Compound, Case, Method, Remark, log10 of the Cu(111)/SiO2 uptake rate ratio at 150 °C, log10 of the Cu(111)/SiO2 uptake rate ratio at 250 °C, log10 of the Cu(111)/SiO2 uptake rate ratio at 350 °C
clean Cu(111) vs. amorphous SiO2 with 4.1 OH/nm², "initial uptake of HfCl4 after the inhibitor butylphosphonic acid (100 Pa; a layer with a one-molecule gap in each cell wherever it stays), precursor pressure of 10 Pa", transition-state theory on rev-vdW-DF2//r²SCAN+rVV10 (no better than guessing on published processes), "this method missed its lab check on sticking probabilities; first steps on ideal surfaces, not a film's selectivity; one patch of a glass that a learned potential made; the slab has a lower form; this approach missed its lab check on selectivity; uptake on Cu(111) is rough; uptake on SiO2 may be too high", -13.9, -12.1, -10.9